Calculated properties

Compound, Symmetry, System, experiment, Method, Result
xenotime-type AsO4Sc, -, temperature: 300, -, DFT-r2SCAN, c-axis lattice thermal conductivity at room temperature from the Boltzmann transport equation with r2SCAN 11.73 W/m·K
Ge2OSi6Y, R-3m, temperature: 300, -, DFT-r2SCAN, c-axis lattice thermal conductivity at room temperature from the Boltzmann transport equation with r2SCAN 8.68 W/m·K
MgN2Ti, I-42d, temperature: 300, -, r2SCAN+rVV10, c-axis lattice thermal conductivity at room temperature from the Boltzmann transport equation with r2SCAN 68.30 W/m·K
GeSSnTe, R3m, temperature: 300, -, r2SCAN+rVV10, c-axis lattice thermal conductivity at room temperature from the Boltzmann transport equation with r2SCAN 1.16 W/m·K
AsIn, Pbam, "temperature: 300, grain: 50", AsIn (F-43m): thermal conductivity = 26.8 W/(m K) (polycrystal), r2SCAN+rVV10, c-axis lattice thermal conductivity at room temperature from the Boltzmann transport equation with r2SCAN 12.33 W/m·K; lattice thermal conductivity relative to bulk for a grain size of 50 nm at room temperature (dispersion-corrected r2SCAN) 34 %
Zn3BeSe4, P-43m, temperature: 300, -, r2SCAN+rVV10, c-axis lattice thermal conductivity at room temperature from the Boltzmann transport equation with r2SCAN 16.45 W/m·K
GaHg2ITe3, P2_1, temperature: 300, -, r2SCAN+rVV10, c-axis lattice thermal conductivity at room temperature from the Boltzmann transport equation with r2SCAN 0.60 W/m·K
cubic Ca2Ge, -, temperature: 300, -, DFT-r2SCAN, c-axis lattice thermal conductivity at room temperature from the Boltzmann transport equation with r2SCAN 6.50 W/m·K